DFT results

## Ba1 C2 in I4/mmm, same cell size and shape as CaC2
PBEsol results
remark: doubtful
average DOS within approximately ±0.2 eV of the Fermi level: 0.368 states/eV per atom

## C1 N1 Zr2 in R-3m, (0001)-plane biaxial strain: -0.5%
RPBE results
average DOS within approximately ±0.2 eV of the Fermi level: 0.261 states/eV per atom
mean Fermi velocity ⟨v_F⟩: 7.998 10⁵ m/s
energy relative to the unstrained structure: 0.962 meV atom⁻¹
average in-plane stress (tensile positive): -2.510 GPa

## Ag1 Cu1 Ni4 Sn2 in P4/mmm, (100)-plane biaxial strain: -2%
PBE results
average DOS within approximately ±0.2 eV of the Fermi level: 0.574 states/eV per atom
energy relative to the unstrained structure: 8.575 meV atom⁻¹
average in-plane stress (tensile positive): -5.074 GPa

## Nb1 Si6 Ta2 in C222, (001)-plane biaxial strain: +1.6%
PBE results
average DOS within approximately ±0.2 eV of the Fermi level: 0.358 states/eV per atom
energy relative to the unstrained structure: 8.961 meV atom⁻¹
average in-plane stress (tensile positive): 6.007 GPa

## ZrTa2TiSi4 in Pmmm, at 1.5 GPa
PBEsol results
average DOS within approximately ±0.2 eV of the Fermi level: 0.485 states/eV per atom

## Al2 As1 P1 in Imm2
optB88-vdW results
average DOS within approximately ±0.2 eV of the Fermi level: 0.354 states/eV per atom

## S2 W1 in P42/mnm
r²SCAN results
average DOS within approximately ±0.2 eV of the Fermi level: 0.497 states/eV per atom

## Hf1 Ta1 Te4 in P2/m
r²SCAN results
average DOS within approximately ±0.2 eV of the Fermi level: 0.481 states/eV per atom

## Ca3 In1 in Fm-3m, (001)-plane biaxial strain: -2%
SCAN results
average DOS within approximately ±0.2 eV of the Fermi level: 0.701 states/eV per atom
mean Fermi velocity ⟨v_F⟩: 4.138 10⁵ m/s

## L11 NiCu in R-3m, (0001)-plane biaxial strain: -3.6%
PBEsol results
average DOS within approximately ±0.2 eV of the Fermi level: 0.758 states/eV per atom
mean Fermi velocity ⟨v_F⟩: 3.937 10⁵ m/s
energy relative to the unstrained structure: 42.83 meV atom⁻¹
average in-plane stress (tensile positive): -18.35 GPa

## Ca3 Hg2 in P4/mbm
r²SCAN results
average DOS within approximately ±0.2 eV of the Fermi level: 0.766 states/eV per atom

## As1 P1 Zn3 in Cmme
PBEsol results
average DOS within approximately ±0.2 eV of the Fermi level: 0.200 states/eV per atom

## FeCo2Si in Fm-3m
WC results
remark: doubtful
average DOS within approximately ±0.2 eV of the Fermi level: 0.651 states/eV per atom
spin polarization near E_F: -46.26 %

## Ge4 Pb1 Si2 Sn1 in Fmm2, (001)-plane biaxial strain: -3%
PBEsol results
average DOS within approximately ±0.2 eV of the Fermi level: 0.058 states/eV per atom
energy relative to the unstrained structure: 16.02 meV atom⁻¹
average in-plane stress (tensile positive): -3.433 GPa

## Sn1 Te4 V1 in P-3m1
LDA results
average DOS within approximately ±0.2 eV of the Fermi level: 0.762 states/eV per atom
spin polarization near E_F: 54.47 %
largest atomic spin magnetic moment: 1.487 μ_B

## MgCdCu2O4 in Pm
r²SCAN results
average DOS within approximately ±0.2 eV of the Fermi level: 0.315 states/eV per atom
spin polarization near E_F: -99.82 %
largest atomic spin magnetic moment: 0.683 μ_B

## Ca2 Ge3 H2 Zn1 in Pm
PBE results
average DOS within approximately ±0.2 eV of the Fermi level: 0.032 states/eV per atom

## Mn1 Pt3 in Pm-3m, same cell size and shape as MnCo3
PBEsol results
average DOS within approximately ±0.2 eV of the Fermi level: 1.080 states/eV per atom
largest atomic spin magnetic moment: 0.000 μ_B
observed: unstrained Mn1 Pt3 (Cu3Au type, Pm-3m): ordered moment 3.64 μB (for Mn, ordered state)

## Ta4 W3 in R-3m
PBEsol results
average DOS within approximately ±0.2 eV of the Fermi level: 0.876 states/eV per atom

## Mo2O3S3 in C2/m
TPSS results
average DOS within approximately ±0.2 eV of the Fermi level: 0.335 states/eV per atom

## cubic VC, (001) plane strained biaxially by +2%, remaining dimensions unchanged
r²SCAN results
average DOS within approximately ±0.2 eV of the Fermi level: 0.577 states/eV per atom
mean Fermi velocity ⟨v_F⟩: 4.648 10⁵ m/s
energy relative to the unstrained structure: 16.80 meV atom⁻¹
average in-plane stress (tensile positive): 14.37 GPa

## face-centered cubic Pt
r²SCAN results
average DOS within approximately ±0.2 eV of the Fermi level: 1.737 states/eV per atom
mean Fermi velocity ⟨v_F⟩: 4.387 10⁵ m/s
Voigt–Reuss–Hill shear modulus: 49.89 GPa
Hill-averaged Young's modulus: 141.1 GPa
C11: 330.3 GPa
C12: 244.0 GPa
observed: shear modulus 61 GPa (fcc), Young's modulus 165 GPa (fcc, 298 K, annealed), C11 347 GPa (cubic, single crystal, 298 K), C12 251 GPa (fcc)

## AuSn2 in I4/mmm
revPBE results
remark: doubtful: the k-mesh, or the interpolation on it, may be too coarse
average DOS within approximately ±0.2 eV of the Fermi level: 0.344 states/eV per atom
mean Fermi velocity ⟨v_F⟩: 9.795 10⁵ m/s

## C2 Ge2 Si3 Sn1 in Pmm2
GFN1-xTB (tight binding) results
average DOS within approximately ±0.2 eV of the Fermi level: 0.214 states/eV per atom
Voigt–Reuss–Hill shear modulus: 44.75 GPa
Hill-averaged Young's modulus: 118.9 GPa
Poisson's ratio (Voigt–Reuss–Hill average): 0.329
longitudinal wave velocity of the polycrystalline aggregate: 6.127 km/s
transverse acoustic velocity v_T in polycrystalline form: 3.095 km/s

## Cr1 Mo2 N4 V1 in P-6m2
r²SCAN results
average DOS within approximately ±0.2 eV of the Fermi level: 0.447 states/eV per atom

## C5 Nb1 W4 in P-6m2
PBEsol results
average DOS within approximately ±0.2 eV of the Fermi level: 0.263 states/eV per atom

## NaCl-type LaTe, (110)-plane biaxial strain: +1.5%
r2SCAN+rVV10 results
average DOS within approximately ±0.2 eV of the Fermi level: 0.692 states/eV per atom
mean Fermi velocity ⟨v_F⟩: 6.493 10⁵ m/s

## C1 N1 Nb1 Si1 in R3m
PBE results
average DOS within approximately ±0.2 eV of the Fermi level: 0.153 states/eV per atom
mean Fermi velocity ⟨v_F⟩: 4.785 10⁵ m/s

## Eu1 Te1 in Fm-3m, under uniaxial strain of +2% in the [111] direction
r2SCAN+D4 results
remark: doubtful
average DOS within approximately ±0.2 eV of the Fermi level: 0.454 states/eV per atom
spin polarization near E_F: 87.43 %

## Al2 Co1 Ru1 in P21, (100) plane strained biaxially by +3%, remaining dimensions unchanged
LDA results
average DOS within approximately ±0.2 eV of the Fermi level: 0.866 states/eV per atom
energy relative to the unstrained structure: 29.56 meV atom⁻¹
average in-plane stress (tensile positive): 11.77 GPa

## B2 Co1 Fe1 in Pmn21, (001)-plane biaxial strain: +2%
PBE results
average DOS within approximately ±0.2 eV of the Fermi level: 0.614 states/eV per atom
spin polarization near E_F: -67.26 %
largest atomic spin magnetic moment: 1.204 μ_B

## C1 Ge3 in P2/m
PBE results
average DOS within approximately ±0.2 eV of the Fermi level: 0.167 states/eV per atom